According to r2SCAN with HSE06 band edges, a vacant copper site in Cu2HgGeSe2S2 in C2, #5 (in the growth limit that most favours this defect) has a formation energy (charge 0, Fermi level at VBM) of 0.81 eV and a formation energy (charge -1, Fermi level at VBM) of 0.83 eV.
At the r2SCAN+rVV10 with HSE06 band edges level, interstitial H in CsCdBr3 in P63/mmc shows a charge-state transition level (-1/+1) referenced to the VBM of 2.62 eV and a charge-state transition level (-1/+1) under the CBM of 1.50 eV.
At the DD-RSH-CAM level, nitrogen replacing sulfur in AgAlSeS in Cc, #9 (remark: further charges may be stable) shows a charge-state transition level (-1/0) referenced to the VBM of 0.87 eV and a charge-state transition level (-1/0) under the CBM of 2.46 eV.
According to HSE06 hybrid DFT, the (210) surface plane of Sr6HfO8 in Fm-3m, #225 (O-terminated, with 2 Sr (out of Sr4O2) and O beneath, from the bulk band edges) has an EA of -0.4 eV.
According to HSE06 hybrid DFT, the (101) surface of HfZrO4 in I41md (ending in 2 O over 2 O and Hf3Zr, from the bulk band edges) has an EA of 2.3 eV.
At the r2SCAN with HSE06 band edges level, a vacant sulfur site in stannite-type CZSiS (in the growth limit that most favours this defect) shows a formation energy (charge +2, Fermi level at VBM) of 1.43 eV, a formation energy (charge +1, Fermi level at VBM) of 2.35 eV, a formation energy (charge 0, Fermi level at VBM) of 2.22 eV, a formation energy (charge -2, Fermi level at VBM) of 6.06 eV, a formation energy (charge -3, Fermi level at VBM) of 8.88 eV and a formation energy (charge -4, Fermi level at VBM) of 11.78 eV.
According to HSE06 hybrid DFT, a vacant calcium site in dolomite calcium magnesium dicarbonate has a charge-state transition level (-1/0) referenced to the VBM of 1.15 eV, a charge-state transition level (-1/0) under the CBM of 6.06 eV, a charge-state transition level (-2/-1) referenced to the VBM of 1.57 eV and a charge-state transition level (-2/-1) under the CBM of 5.64 eV.
According to r2SCAN meta-GGA, the (11-20) surface plane of hexagonal YGaO3 in P63cm, #185 (O-terminated, with Ga3O5 beneath) has an occupied surface-state level above the bulk VBM of 0.37 eV and a directionally averaged tensile surface stress of 1.3 N/m.
According to HSE06 hybrid DFT, a random substitutional alloy of CuxAg1−xAlTe2 (x = 0.625) in I-42d, #122 has a calculated VBM–CBM gap of 2.2 eV.
At the r2SCAN meta-GGA level, the (0001) surface plane of Sr2CuAgAs2 in P-6m2, #187 (terminated by a half layer of Sr, with CuAs beneath) (remark: The ionisation energy lies outside the usual range, so it may be wrong) shows a WF of 1.8 eV.
At the r2SCAN+rVV10 level, the (10-10) surface plane of Sr5Bi3 in P63/mcm, #193 (Sr-terminated, with Sr and Bi beneath) shows a WF of 2.6 eV.
At the r2SCAN with HSE06 band edges level, interstitial H in LiGaW2O8 in P2/c (remark: further charges may be stable) shows a zero-phonon line (ZPL) for hole capture at q = 0 of 3.76 eV, a Franck-Condon shift d_FC for capture of a hole by a center of charge 0 of 0.99 eV, a ⟨ħω⟩ (h⁺ capture, initial q = 0) of 81 meV, a lower-bound Huang-Rhys factor for capture of a hole by the defect with charge 0 of 12.3, a classical hole capture barrier from the configuration coordinate diagram (initial charge 0) of 1.95 eV and a luminescence peak if a centre of charge 0 captures a hole radiatively of 2.77 eV.
According to r2SCAN+rVV10 with HSE06 band edges, Mo on Ta's site in TaI2Cl3 in P-1 (in equilibrium with the phases into which the crystal would decompose) has a formation energy for E_F in the middle of the band gap of 1.96 eV.
At the r2SCAN meta-GGA level, the (100) surface plane of β-lithium metagallate (LiGaO2-terminated, with LiGaO2 beneath) shows an occupied surface-state level above the bulk VBM of 1.24 eV, an unoccupied surface-state position below the conduction band edge of 0.18 eV and a directionally averaged tensile surface stress of -1.1 N/m.
At the r2SCAN meta-GGA level, nitrogen replacing carbon paired with phosphorus replacing silicon in 3C-carborundum shows a minimum energy found with respect to the nearest pair for charge +2 and defect–defect distance 3.61 Å of -0.72 eV.
According to r2SCAN with HSE06 band edges, phosphorus replacing carbon in Y4C7 in P21/c, #14 (2a site at x = 0, y = 0, z = 0, growth conditions giving the lowest defect formation energy) (remark: Its formation energy is below zero at every Fermi level, so either the crystal takes up this defect in bulk, or a competing phase that would limit it isn't listed) has a formation energy for E_F in the middle of the band gap of -0.32 eV.
At the r2SCAN meta-GGA level, the (10-11) surface plane of ScNi5 in P6/mmm, #191 (terminated by a half layer of Ni, with Ni and ScNi2 beneath) shows a surface formation energy of 2.3 J/m^2.
According to r2SCAN+rVV10, digallium trisulfide in R-3m, #166 has an E_hull of 144 meV/atom, an atomisation energy per atom of 3.73 eV per atom and a density of 4.15 g cm⁻³. Experiment gives Ga2S3 (Cc) a cohesive energy of 3.92 eV per atom (heats of formation). Experiment gives Ga2S3 (α) a density of 3.65 g/cm³.
According to r2SCAN meta-GGA, Mg_i migration in rutile tin(IV) oxide (q=+2) (remark: this method missed its lab check) has a migration energy barrier in the [0 0 1] direction of 0.32 eV.
At the HSE06 hybrid DFT level, Te on As's site in LaAs2 in Cc (site 4a at 0.2 0.38 0.1) (remark: further charges may be stable) shows a charge-state transition level (0/+1) referenced to the VBM of 1.04 eV and a charge-state transition level (0/+1) under the CBM of 0.01 eV.
According to r2SCAN with HSE06 band edges, interstitial Hg in MgHgO2 in R-3m has a N_unpaired (q = +2) of 0.00, a N_unpaired (q = +1) of 1, a N_unpaired (q = 0) of 0.00 and a N_unpaired (q = -1) of 1.
According to r2SCAN with HSE06 band edges, a vacant oxygen site in orthorhombic barium disilicate (Wyckoff 8d, x = 0.09, y = 0.04, z = 0.76) (remark: further charges may be stable) has a charge-state transition level (0/+2) referenced to the VBM of 3.36 eV and a charge-state transition level (0/+2) under the CBM of 3.25 eV.
According to HSE06 hybrid DFT, Ge on Si's site next to Te on Si's site in diamond cubic Si in Fd-3m has a charge-state transition level (+1/+2) referenced to the VBM of 0.76 eV, a charge-state transition level (+1/+2) under the CBM of 0.39 eV, a charge-state transition level (0/+1) referenced to the VBM of 1.02 eV and a charge-state transition level (0/+1) under the CBM of 0.13 eV.
According to HSE06 hybrid DFT, the (112) surface plane of Ba2AgTeO6 in I4/m, #87 (O-terminated, with O and O beneath, from the bulk band edges) has a valence band maximum below the vacuum level of 7.0 eV.
At the r2SCAN with HSE06 band edges level, oxygen replacing arsenic in trimagnesium diarsenide in Ia-3, #206 (Wyckoff 24d, x = 0.27, y = 0, z = 0.25) shows a N_unpaired (q = +1) of 0.00, a N_unpaired (q = 0) of 1 and a N_unpaired (q = -1) of 0.00.
At the r2SCAN with HSE06 band edges level, interstitial Mg in CaMgSe2 in R-3m (in the growth that favours it most) (remark: further charges may be stable) shows a formation energy for E_F in the middle of the band gap of 1.62 eV.
At the r2SCAN with HSE06 band edges level, a vacant sodium site in Na6MgS4 in P63mc, #186 (6c lattice site at (0.47, 0.53, 0.33) in reduced coordinates) (remark: further charges may be stable) shows a N_unpaired (q = 0) of 1 and a N_unpaired (q = -1) of 0.00.
According to r2SCAN meta-GGA, the (10-11) surface of Co2Ni7 in P-31m (ending in half a plane of Ni over CoNi2) has a WF of 4.7 eV.
According to r2SCAN with HSE06 band edges, a vacant gallium site in ordered Ga0.25Al1.75O3 in R-3, #148 has an emission linewidth at 300 K for electron capture by the -2 charge state of 0.85 eV.
According to r2SCAN+rVV10 with HSE06 band edges, a vacant arsenic site in Ge2SiAs3 in C2/m, #12 (Wyckoff position 4i (0.34, 0, 0.95), at the chemical potential limit that most favours the defect) has a formation energy for E_F in the middle of the band gap of 2.11 eV.
According to r2SCAN with HSE06 band edges, a bismuth self-interstitial in cubic antiperovskite Ca3BiN has an emission linewidth at 300 K for electron capture by the 0 charge state of 0.33 eV.
At the r2SCAN with HSE06 band edges level, sulfur replacing oxygen in cotunnite hafnium dioxide in Pnma, #62 (Wyckoff 4c, x = 0.48, y = 0.25, z = 0.84, in the chemical potential limit that most favors the defect) (remark: further charges may be stable) shows a formation energy for E_F in the middle of the band gap of 2.30 eV.